With DD-PBE0 on HSE06 geometries, we obtain for Ca on Al's site next to S on N's site in wurtzite AlN [P63mc] (charge +1, spin 1/2, about Cs symmetry, nucleus: Al with 4 N at 1.87 to 1.90 Å, 4.51 Å from the atom with the most spin, mean of 2 alike) a ²⁷Al nuclear quadrupole coupling constant (NQCC) of -3.08 MHz and a site spin magnetisation (Voronoi-cell integration) of 0.005 electrons. Calculations on the (Si_Al + Si_Al) complex in theta-alumina (charge +1, spin 1/2, on the Al site with 4 O at a mean 1.77 Å and the Al site with 4 O at a mean 1.77 Å, about Cs symmetry, nucleus: Al with 6 O at 1.86 to 2.06 Å, 3.43 Å from the atom with the most spin, mean of 2 alike) with HSE06 (remark: this charge is never the stable one) yield a ²⁷Al nuclear quadrupole coupling constant (NQCC) of 3.73 MHz, an asymmetry parameter η of 0.23, a site spin magnetisation (Voronoi-cell integration) of 0.007 electrons, an integrated s spin density inside the atomic PAW sphere of 0.002 electrons, an integrated p spin density inside the atomic PAW sphere of 0.002 electrons and a d-orbital spin population in the atom's PAW sphere of 0.001 electrons.